DFT results

Ba2TiS2Te2 (I4/mmm) was studied in r2SCAN-L (remark: doubtful: it includes the strain energy of another functional's geometry), where its formation energy from the elements equals -1.82 eV atom⁻¹.
Within rVV10, Bi3SbS3Te3 (Pm, monoclinic) (-0.8% uniaxial strain along [010]) is found to have a V/N of 30.9 Å³/atom.
Within DFT (LDA), Si3Ge2Sn (I-4m2, tetragonal) (+2.4% uniaxial strain along [001], other dimensions held) is found to have a calculated E_g^dir of 0.203 eV.
Within N12-SX, Na4RaP2 (R-3m, rhombohedral) (-2% uniaxial strain along [1-100]) is found to have a V/N of 25.3 Å³/atom.